DFT results

With DFT-r2SCAN, we obtain for the (0 1 0) surface of orthorhombic platinum digermanide in Pnnm a work function of 4.7 eV.
With r2SCAN0, we obtain for lanarkite (dilead oxide sulfate) a static dielectric constant of 23.
Calculations on orthorhombic gallium orthovanadate in Cmcm (temperature: 300) with Boltzmann equation in r2SCAN+U yield a mean lattice thermal conductivity in r2SCAN+U at 300 K of 12.68 W/(m K), a lattice thermal conductivity in its worst direction at 300 K by the Boltzmann equation in r2SCAN+U of 11.05 W/(m K), a ratio of the best direction's lattice thermal conductivity to the worst's at 300 K by the Boltzmann equation in r2SCAN+U of 1.37, a mean width of the phonons, as a share of their frequency, at 300 K by the Boltzmann equation in r2SCAN+U of 1.65 % and a share of the lattice thermal conductivity that is tunnelling between modes at 300 K by the Boltzmann equation in r2SCAN+U of 2.75 %.
With DFT-r2SCAN, we obtain for monoclinic strontium monoaluminate in P2_1/c a bulk modulus of 92 GPa.